First-principles data

the gas-phase dissociative electron attachment e⁻ + Hf(OMe)4(OMe2) → Hf(OMe)4⁻ + Me2O was studied in ωB97M-V//ωB97X-D3(BJ) (remark: not checked against measurements), where its thermochemical threshold energy at 0 K equals 1.28 eV.

heterolytic Nb–iPr cleavage of gas-phase Nb(iPr)F₄ by electron impact, yielding NbF₄⁻ and the 2-propyl cation with the electron scattered was studied in B2GP-PLYP-D3(BJ)//ωB97X-D3(BJ) (remark: not checked against measurements), where its thermochemical threshold energy at 0 K equals 7.92 eV.

Within B2GP-PLYP-D3(BJ)//ωB97X-D3(BJ), the gas-phase dissociative electron attachment e⁻ + LaCl2(NiPr2) → LaCl(NiPr2)⁻ + Cl (remark: not checked against measurements) is found to have a thermochemical threshold energy at 0 K of 4.61 eV.

Within B2GP-PLYP-D3(BJ)//ωB97X-D3(BJ), the gas-phase ion-pair formation e⁻ + Hf(iPr)(NMe2)3 → Hf(iPr)(NMe2)2⁺ (rearranged) + NMe2⁻ + e⁻ (remark: not checked against measurements) is found to have a thermochemical threshold energy at 0 K of 9.09 eV.

Within PBE0-D3(BJ)//ωB97X-D3(BJ), the gas-phase ion-pair formation e⁻ + SbH(NEtMe)2 → Sb(NEtMe)2⁺ + H⁻ + e⁻ (remark: not checked against measurements) is found to have a thermochemical threshold energy at 0 K of 7.90 eV.

the gas-phase dissociative ionization e⁻ + YH(OiPr)2 → YH(OiPr)⁺ + OiPr + 2 e⁻ was studied in ωB97M-V//ωB97X-D3(BJ) (remark: not checked against measurements), where its thermochemical threshold energy at 0 K equals 10.63 eV.

Within PBE0-D3(BJ)//ωB97X-D3(BJ), the gas-phase dissociative electron attachment e⁻ + MgH(NEt2) → MgH + NEt2⁻ (remark: not checked against measurements) is found to have a thermochemical threshold energy at 0 K of 2.27 eV.

Within CCSD(T)//ωB97X-D3(BJ), the electron-induced cleavage of a free Co(SiH₃)(CO)₃ molecule into neutral Co(SiH₃)(CO)₂, the CO⁺ fragment ion and 2 outgoing electrons (remark: not checked against measurements; some of this molecule's thresholds have a large triples correction; a ground state's spin is unsure) is found to have a thermochemical threshold energy at 0 K of 16.22 eV.

Within PBE0-D3(BJ)//ωB97X-D3(BJ), the gas-phase dissociative ionization e⁻ + CoCp(C4H6) → CoCp⁺ + 1,3-C4H6 + 2 e⁻ (ligand: butadiene) (remark: not checked against measurements) is found to have a thermochemical threshold energy at 0 K of 8.96 eV.

Within B2GP-PLYP-D3(BJ)//ωB97X-D3(BJ), the gas-phase ion-pair formation e⁻ + HfF3(NMe2) → HfF3⁻ + NMe2⁺ (rearranged) + e⁻ (remark: not checked against measurements) is found to have a thermochemical threshold energy at 0 K of 8.70 eV.

Within ωB97M-V//ωB97X-D3(BJ), the gas-phase dissociative ionization e⁻ + ScH(NMe2)2 → Sc(NMe2)2⁺ + H + 2 e⁻ (remark: not checked against measurements) is found to have a thermochemical threshold energy at 0 K of 8.54 eV.

the gas-phase dissociative ionization e⁻ + InH(NMe2)2 → In(NMe2)2⁺ + H + 2 e⁻ was studied in CCSD(T)//ωB97X-D3(BJ) (remark: not checked against measurements; a ground state's spin is unsure), where its thermochemical threshold energy at 0 K equals 9.35 eV.

Within ωB97M-V//ωB97X-D3(BJ), the gas-phase dissociative ionization e⁻ + ScCp2H → ScCpH⁺ + Cp + 2 e⁻ (remark: not checked against measurements) is found to have a thermochemical threshold energy at 0 K of 10.26 eV.

Within CCSD(T)//ωB97X-D3(BJ), the gas-phase dissociative ionization e⁻ + AlMe2(dmae) → AlMe(dmae)⁺ + CH3 + 2 e⁻ (dmae: 2-dimethylaminoethoxo) (remark: not checked against measurements) is found to have a thermochemical threshold energy at 0 K of 8.60 eV.

the gas-phase dissociative electron attachment e⁻ + NbO(OH)(OiPr)2 → NbO(OH)(OiPr)⁻ + OiPr was studied in PBE0-D3(BJ)//ωB97X-D3(BJ) (remark: not checked against measurements), where its thermochemical threshold energy at 0 K equals 3.81 eV.

Within r2SCAN-D4//ωB97X-D3(BJ), the gas-phase dissociative ionization e⁻ + SeH(NMe2) → SeH + NMe2⁺ (rearranged) + 2 e⁻ (remark: not checked against measurements) is found to have a thermochemical threshold energy at 0 K of 7.81 eV.